First-principles data

Compound	Symmetry	Functional	Result
Hf2VFeAl2	Amm2	r2SCAN	electron occupation of the 5d subshell per hafnium atom 3.1; centroid of the occupied Hf 5d PDOS (E$_{F}$ = 0) -1.81 eV; electron occupation of the 3d subshell per vanadium atom 3.9; centroid of the occupied V 3d PDOS (E$_{F}$ = 0) -1.59 eV; electron occupation of the 3d subshell per iron atom 6.7; centroid of the occupied Fe 3d PDOS (E$_{F}$ = 0) -2.50 eV
BrF (bromine monofluoride)	P2$_{1}$2$_{1}$2$_{1}$	r2SCAN+rVV10	electron effective mass m$_{n}$* (density of states) 5.5 m0; CB effective density of states at 300 K 3.2e+20 per cm³; energy distance from the lowest conduction band to the next 0.00 eV; valence-band hole effective mass 6.2 m0; hole DOS effective mass 8.0 m0; valence band effective density of states N$_{v}$ at 300 K 5.7e+20 per cm³
ZnGa$_{2}$Sn$_{2}$ intermetallic	P4/mbm	r2SCAN	elastic modulus c$_{11}$ 85.7 GPa; elastic modulus c$_{12}$ 49.6 GPa; elastic modulus c$_{13}$ 36.2 GPa; elastic modulus c$_{33}$ 76.0 GPa; elastic modulus c$_{44}$ 9.1 GPa; elastic modulus c$_{66}$ 11.4 GPa
lanthanum copper indium silicide (LaCu$_{2}$InSi)	P4/nmm	r2SCAN	magnitude of the In quadrupole coupling constant 163 MHz; highest pure quadrupole resonance frequency of indium 27.2 MHz; electric field gradient V$_{zz}$ at Si 0.48 ×10²¹ V/m²; Si quadrupolar asymmetry parameter η$_{Q}$ 0.00